First-principles data

* monoclinic KAgP2O6 [P2_1/c, No. 14]: r2SCAN shifted to the HSE06 gap refractive index at long wavelengths 1.59, electronic permittivity 2.54, refractive index at 589 nm 1.61, birefringence at long wavelengths 0.023, birefringence at 589 nm 0.023, Abbe number 69
* trigonal CsRb2I3 [P-3m1, No. 164]: r2SCAN+rVV10 shifted to the HSE06 gap refractive index at long wavelengths 1.70, electronic permittivity 2.89, refractive index at 589 nm 1.74, birefringence at long wavelengths 0.002, birefringence at 589 nm 0.002, Abbe number 27
* tetragonal Tl2SeBr6 [I4/m, No. 87]: r2SCAN+rVV10 shifted to the HSE06 gap refractive index at long wavelengths 2.58, electronic permittivity 6.66, refractive index at 589 nm 2.93, birefringence at long wavelengths 0.002, birefringence at 589 nm 0.011, onset of direct absorption at 1 per μm 2.62 eV
* rhombohedral C12H12CrO6 [R3c, No. 161]: r2SCAN+rVV10 shifted to the HSE06 gap refractive index at long wavelengths 1.83, electronic permittivity 3.36, refractive index at 589 nm 1.89, birefringence at long wavelengths 0.047, birefringence at 589 nm 0.036, Abbe number 20
* C10H4N2S2 [P-1]: r2SCAN+rVV10 shifted to the HSE06 gap refractive index at long wavelengths 2.11, electronic permittivity 4.45, refractive index at 589 nm 2.37, birefringence at long wavelengths 1.074, birefringence at 589 nm 1.579, onset of direct absorption at 1 per μm 2.77 eV
* orthorhombic Ni5O8 [Imm2, No. 44]: r2SCAN+U shifted to the HSE06 gap refractive index at long wavelengths 2.81, electronic permittivity 7.90, refractive index at 589 nm 3.44, birefringence at long wavelengths 0.255, birefringence at 589 nm 0.812, onset of direct absorption at 1 per μm 1.92 eV
* monoclinic FeAu2ScO6 [C2/c, No. 15]: r2SCAN+U shifted to the HSE06 gap refractive index at long wavelengths 2.48, electronic permittivity 6.13, refractive index at 589 nm 2.67, birefringence at long wavelengths 0.528, birefringence at 589 nm 0.674, onset of direct absorption at 1 per μm 2.56 eV
* BaAuF4 [I4/mcm]: r2SCAN shifted to the HSE06 gap refractive index at long wavelengths 1.62, electronic permittivity 2.62, refractive index at 589 nm 1.65, birefringence at long wavelengths 0.045, birefringence at 589 nm 0.061, Abbe number 22
* C10H20MnO12 [P-1]: r2SCAN+U+rVV10 shifted to the HSE06 gap refractive index at long wavelengths 1.64, electronic permittivity 2.70, refractive index at 589 nm 1.67, birefringence at long wavelengths 0.221, birefringence at 589 nm 0.245, Abbe number 32
* rhombohedral Cs2K2HgBi2 [R-3m, No. 166]: r2SCAN shifted to the HSE06 gap+SOC refractive index at long wavelengths 2.60, electronic permittivity 6.76, refractive index at 589 nm 3.25, birefringence at long wavelengths 0.808, birefringence at 589 nm 1.690, onset of direct absorption at 1 per μm 1.22 eV
* orthorhombic BaAmO3 [Imma, No. 74]: r2SCAN shifted to the HSE06 gap refractive index at long wavelengths 2.38, electronic permittivity 5.68, refractive index at 589 nm 2.75, birefringence at long wavelengths 0.258, birefringence at 589 nm 0.487, onset of direct absorption at 1 per μm 2.36 eV
* monoclinic C4H6MnN6O3 [P2_1/c, No. 14]: r2SCAN+rVV10 shifted to the HSE06 gap refractive index at long wavelengths 1.67, electronic permittivity 2.80, refractive index at 589 nm 1.70, birefringence at long wavelengths 0.240, birefringence at 589 nm 0.256, Abbe number 40